Calculated properties

According to LAK on r2SCAN geometries, an O atom (bonded to 4 In; 2.82 Å from the defect) at interstitial H (charge -1; as H on metal; nearest metals In at 1.8 Å, In at 2.1 Å, In at 2.8 Å, In at 3.1 Å and In at 3.2 Å) in a-InZnO (In:Zn = 5:1) (remark: such values missed their lab check; a learned potential made the glass; usually not the lowest form at this charge) has a ¹⁷O QCC (C_Q) of -2.41 MHz.

According to r2SCAN on r2SCAN+rVV10 geometries, a C atom (bonded to 3 H and N) of intact adsorbed HNEtMe on pristine TiN (100) facet (coverage 0.86 per nm²) has a Bader atomic charge q(C) in the electronic ground state of 0.29 e.